With r2SCAN, we obtain for a neutral Se-site vacancy (site 2 of 3) in Zn4SSe3 in P3m1 (32-atom cell, from the pure elements) a formation energy E_f of 3.91 eV.
With PBEsol, we obtain for the Cr-Fe-Rh compound CrFe2Rh in I4/mmm (remark: doubtful) a softest optical mode frequency at q = 0 (negative if unstable) of 176.3 cm-1.
With LDA, we obtain for a neutral Sb-site vacancy (9-fold site) in cesium potassium silver antimonide (Cs3KAg2Sb2) in Pm (32-atom cell) (remark: doubtful) a total magnetic moment per cell of 0.476 Bohr magnetons and a largest local magnetic moment (spin contribution) of 0.008 Bohr magnetons.
With MVS, we obtain for a 2D sheet of HgTeSe2 in C2/m (3 layers) a calculated bandgap energy of 1.23 eV.
Calculations on the (110) surface plane of titanium iridium cobalt silicide (TiIrCoSi) in F-43m (8.3 Å film) with r2SCAN (remark: not the ground state) yield a ⟨d_NN⟩ of 2.482 Å, a film thickness (nucleus to nucleus) of 6.488 Å and a minimum interatomic distance of 2.418 Å.
Calculations on a substitutional Bi impurity at the Ca site in strontium calcium niobium oxide (SrCaNb2O6) in I-42m (1 in 4) with HSEsol yield an average DOS within approximately ±0.4 eV of the Fermi level of 0.236 states/eV per atom.
Calculations on Cd3ZnTeSe3 in Cm with HSE06 (remark: doubtful: it includes the strain energy of another functional's geometry) yield a formation energy referenced to the I-42m phases of Cd3ZnTe4 and Cd3ZnSe4 of 9.097 meV atom⁻¹.
Calculations on LaBiO2Se(010) in P21/m (6.1 Å film) with PBEsol+D3 (remark: doubtful: it includes the strain energy of another functional's geometry) yield a surface energy per unit area of 1.00 J m-2.
Calculations on Hf2TiSiGe in Cm with TM yield a calculated bandgap energy of 0.00 eV.
With PBEsol, we obtain for a substitutional Sn impurity at the Al site in aluminum germanide (Al6Ge5) in R-3c (1 in 24) a ΔE_sub of 0.69 eV.
Calculations on a neutral Se-site vacancy (site 2 of 3) in Pt4SSe3Te4 in Pm (24-atom cell) with rev-vdW-DF2 yield an average DOS within approximately ±0.4 eV of the Fermi level of 0.383 states/eV per atom.
Calculations on a neutral Se-site vacancy (next to 3 Ag, 1 As and 2 Sn) in Ag2SnAsSe4 in P1 (32-atom cell, from the pure elements) with PET-MAD-S 1.6 (machine-learned potential) yield a formation energy E_f of 0.71 eV.
With AM05, we obtain for a neutral native Mg interstitial in Mg-Pd-Sn compound Mg4Pd2Sn5 in P2/m (33-atom cell) an average DOS within approximately ±0.4 eV of the Fermi level of 0.393 states/eV per atom.
With HSE06, we obtain for a neutral As vacancy in ScNi4As2 in P42/mnm (28-atom cell) an average DOS within approximately ±0.4 eV of the Fermi level of 0.489 states/eV per atom.
With r2SCAN, we obtain for a substitutional Ag impurity at the Ni site (site 4 of 5) in platinum nickel germanide (PtNi7Ge8) in Cm (1 in 14) an a of 10.77 Å, a lattice parameter b of 7.050 Å, a c of 5.914 Å, a mean dopant–neighbour distance over the 10 closest atoms of 2.689 Å and a relative change in volume per atom of 2.341 %.
Calculations on CdZn4Se2Te3(010) in Cm (4.2 Å film) with optB88-vdW yield an EA of 3.52 eV.
With HSE06, we obtain for a neutral S-on-Mg antisite defect in magnesium tantalum sulfide (MgTa2S4) in Imm2 (35-atom cell, from the pure elements) (remark: doubtful: it includes the strain energy of another functional's geometry) a formation energy E_f of 2.34 eV.
Calculations on a neutral Zn-site vacancy (site 3 of 3) in CdZn3STe3 in Pm (32-atom cell, from the pure elements) with HSE06 (remark: doubtful: it includes the strain energy of another functional's geometry) yield a formation energy E_f of 3.49 eV.
With M08-HX, we obtain for Ag4Hg2SiGeS6Te2 in Pm a calculated bandgap energy of 3.49 eV.
With PBEsol, we obtain for a neutral K vacancy in KTiF2Cl2 in P4/mmm (24-atom cell, from the pure elements) a formation energy E_f of 2.33 eV.
Calculations on the (110) surface plane of Ag-Cu compound Ag9Cu in Pmmm (9.3 Å film) with HSE06 yield a calculated bandgap energy of 0.00 eV.
Calculations on KFeAlH6 in C2 with v2-sregTM yield a CBM effective mass of 1.46 m_e.
Calculations on CaBe2Ge2-type CeNi2As2(100) (8.3 Å film) with r2SCAN yield a calculated bandgap energy of 0.00 eV.
With PET-MAD-S 1.6 (machine-learned potential), we obtain for a substitutional Cd impurity at the Ga site (site 3 of 4) in indium gallium phosphide (InGa2P3) in P3m1 (1 in 12) a ΔE_sub of 1.01 eV.